Calculated properties

r²SCAN ΔSCF predicts that the Se(As)–H(i) complex in GaAs (charge 0, atom: Se with 3 Ga at 2.49 Å, part of the defect) (remark: such values missed their lab check, which had only other elements; one k-point can split like atoms by about 0.3 eV) has a Se 3d binding energy minus that of selenium substituting for arsenic in charge state +1 of -0.68 eV, a Se 3d BE shift due to initial-state effects, relative to the Se-on-As defect at q = +1 of -0.75 eV and a final-state contribution to the Se 3d core-level shift relative to Se on the As site in charge state +1 of 0.07 eV.

HSE06 ΔSCF on r²SCAN geometries predicts that Li on Zn's site in zinc-blende ZnSe in F-43m (charge -1, atom: Se with 3 Zn at 2.41 Å and 1 Li at 2.47 Å, 2.5 Å from the defect) (remark: such values missed their lab check, which had only other elements) has a Se 3d core-level binding energy shift from the defect-free crystal of -0.74 eV.

r²SCAN ΔSCF predicts that the P(In)–Se(P) complex in InP (charge +1, atom: Se with 3 In at 2.61 to 2.62 Å and 1 P at 3.12 Å, part of the defect) (remark: such values missed their lab check, which had only other elements; one k-point can split like atoms by about 0.3 eV) has a Se 3d binding energy minus that of selenium substituting for phosphorus in charge state +1 of -0.83 eV, a Se 3d BE shift due to initial-state effects, relative to the Se-on-P defect at q = +1 of -0.89 eV and a final-state contribution to the Se 3d core-level shift relative to Se on the P site in charge state +1 of 0.06 eV.